r²SCAN predicts that Ti6SnGeN2 (C2/m) (2 + 2 superlattice) has an average distance from Ge to its 8 nearest neighbors of 2.674 Å and an average distance from Sn to its 8 nearest neighbors of 2.820 Å.